{"compound": "intergranular diffusion of La along the Σ5 (210)[001] symmetrical tilt boundary in fcc Rh", "method": "r2SCAN", "remark": "this method missed its lab check", "[001] diffusion activation energy, migration plus any defect formation [eV]": 3.36, "[12̄0] diffusion activation energy, migration plus any defect formation [eV]": 4.02}
{"compound": "O diffusion along the Σ13 (320)[001] symmetric tilt grain boundary in fcc Cu", "method": "r2SCAN", "remark": "this method missed its lab check", "[001] diffusion activation energy, migration plus any defect formation [eV]": 0.54, "[23̄0] diffusion activation energy, migration plus any defect formation [eV]": 1.45, "activation energy difference relative to bulk diffusion, along the easiest direction [eV]": -0.06, "activation energy of the triple product sδD_gb minus that of bulk diffusion (easiest direction) [eV]": -1.19}